DFT results

[r2SCAN, of the electrons alone, at long wavelengths] Ba3HfNb4O15 (P4bm, No. 100): birefringence Δn = 0.056, RI = 2.221
[r2SCAN+rVV10] LiMg2SbP (P3m1), (0001) surface: surface energy σ = 0.4 J/m2
[r2SCAN's bands fitted to HSE06's (with spin-orbit coupling)] CsSn3Sb3 (Pnma, No. 62), temperature: 900, bands: hse06, carriers: electrons, doping: 19: E_CBM − E_VBM of the bands used (HSE06+SOC) = 0.86 eV
[HSE06] LiGeAsO5 (P-1, No. 2), temperature: 300: lattice thermal conductivity along the most conductive direction at 300 K from the Boltzmann transport equation with HSE06 = 23.59 W/mK, directionally averaged lattice thermal conductivity κL of the isotopically pure crystal at 300 K from the HSE06 phonon BTE = 17.08 W/mK, τ_4ph⁻¹/τ_tot⁻¹ for heat-carrying phonons at T = 300 K (HSE06, Boltzmann equation) = 4.5 %, phonon mean free path at 50% cumulative lattice thermal conductivity at 300 K (BTE, HSE06) = 76.8 nm, lattice thermal conductivity along the a axis at 300 K from the Boltzmann transport equation with HSE06 = 23.54 W/mK, κL along b at 300 K (BTE, HSE06) = 23.55 W/mK
[r2SCAN+U] CuRhO2(10-11) slab (P63/mmc, No. 194): surface energy σ = 1.5 J/m2
[r²SCAN] MgGe (P4/mmm), (211) surface: surface energy σ = 0.5 J/m2
[r2SCAN, of the electrons alone, at long wavelengths] TiSnF6 (P1, No. 1): birefringence Δn = 0.100, RI = 1.714
[r²SCAN] PbThTeO6 (P212121, No. 19): density = 8.16 g/cm3, decomposition energy (negative if stable) = 43 meV/atom, E_coh per atom = 5.27 eV atom⁻¹
[r²SCAN] Sc4O3N (I4/mmm, No. 139), no spin: density = 4.52 g/cm3, density of states at the Fermi energy = 0.322 per eV per atom
[AMSET without the carriers' screening of phonons (r2SCAN's bands fitted to HSE06's, with spin-orbit coupling)] Ag2In2Te3Se (C2, No. 5): thermoelectric power from AMSET for 10¹⁹ electrons/cm³ at 600 K = -121 uV/K, Fröhlich scattering rate for electrons in the pristine material at 600 K = 35.5 per ps
[r²SCAN] AlTaO4 (I41md): computed band gap = 3.2 eV
[HSE06] Zr4TeO11 (P-1, No. 2), temperature: 300: lattice thermal conductivity along the most conductive direction at 300 K from the Boltzmann transport equation with HSE06 = 5.45 W/mK, directionally averaged lattice thermal conductivity κL of the isotopically pure crystal at 300 K from the HSE06 phonon BTE = 3.68 W/mK, τ_4ph⁻¹/τ_tot⁻¹ for heat-carrying phonons at T = 300 K (HSE06, Boltzmann equation) = 11.9 %, phonon mean free path at 50% cumulative lattice thermal conductivity at 300 K (BTE, HSE06) = 7.8 nm, lattice thermal conductivity along the a axis at 300 K from the Boltzmann transport equation with HSE06 = 2.66 W/mK, κL along b at 300 K (BTE, HSE06) = 5.39 W/mK
[r²SCAN] AlB2-type MgB2 (P6/mmm), (0001) surface: electron work function = 3.6 eV
[Meep, on r2SCAN with the gap of HSE06] Li7Nb8O24 (P1): 365 nm extinction ratio as a wire-grid polarizer = 1.3 dB, wire-grid polarizer transmittance at 365 nm = 93 %
[r²SCAN] LaMgZnNbN4 (P31): density = 5.51 g/cm3, decomposition energy (negative if stable) = 30 meV/atom, E_coh per atom = 5.18 eV atom⁻¹
[r²SCAN] Co4Sn3Sb6S3 (R-3, No. 148), temperature: 300: lattice contribution to the thermal conductivity at 300 K, maximized over direction (Boltzmann equation, r2SCAN functional) = 1.96 W/mK, isotropic average of the lattice thermal conductivity tensor at 300 K without isotopic disorder (phonon Boltzmann equation, r2SCAN meta-GGA) = 1.68 W/mK, proportion of heat-carrying phonon scattering due to four-phonon interactions in an r2SCAN BTE calculation at 300 K = 19.1 %, mean free path above which phonons carry half of the heat at 300 K (Boltzmann transport, r²SCAN) = 37.2 nm, κL along a at 300 K (BTE, r2SCAN) = 1.52 W/mK, r2SCAN lattice thermal conductivity κL in the b direction at 300 K from the phonon Boltzmann equation = 1.52 W/mK